According to r²SCAN, RhCo$_{2}$V$_{2}$ in P4/mbm has a volume-normalized absorption cross section of a small nanosphere in water (400–700 nm) of 6.3 μm²/μm³ and a volume-normalized absorption cross section of a small nanosphere in water (700–1350 nm) of 2.7 μm²/μm³.
At the r²SCAN level, Zn$_{12}$Pd$_{3}$Ni in P4/mmm shows a volume-normalized absorption cross section of a small nanosphere in water (400–700 nm) of 23 μm²/μm³ and a volume-normalized absorption cross section of a small nanosphere in water (700–1350 nm) of 1.9 μm²/μm³.